We ran PET-OMAD-S (machine-learned potential) on trigonal HfMoN (P3m1) and found that its lowest zone-center optical phonon frequency (negative if imaginary) is 109.0 1/cm.